r2SCAN+rVV10 predicts that tetragonal Lu2SbO2 (I4/mmm, tetragonal) has a minimum plasma energy over polarizations of 0.36 eV, a total solar absorptance of a smooth, flat surface of 45 %, a −ε′/ε″ (633 nm) of 0.28, an optical reflectance for 633 nm light of 65 %, a visible light transmittance of a film 10 nm thick of 96 % and a 633 nm reflectivity contrast between light polarizations of 66 points.

r²SCAN gives half-Heusler SnCuMg a minimum plasma energy over polarizations of 7.10 eV, a total solar absorptance of a smooth, flat surface of 32 %, a −ε′/ε″ (250 nm) of 1.09, an optical reflectance for 250 nm light of 63 %, a visible light transmittance of a film 10 nm thick of 69 % and a 250 nm reflectivity contrast between light polarizations of 0 points.

r²SCAN predicts that 3R-NbSe2 (wavelength: 633, thickness: 10) has a minimum plasma energy over polarizations of 0.89 eV, a width of the transparency window above the lowest plasmon of 0.41 eV, an optical reflectance for 633 nm light of 29 %, a −ε′/ε″ (633 nm) of 0.00, a L* value of 65 and a redness (a*) of 1.

r²SCAN gives MgScS2 (R-3m) a minimum plasma energy over polarizations of 2.68 eV, a total solar absorptance of a smooth, flat surface of 62 %, a −ε′/ε″ (633 nm) of 0.00, an optical reflectance for 633 nm light of 16 %, a visible light transmittance of a film 10 nm thick of 88 % and a 633 nm reflectivity contrast between light polarizations of 4 points.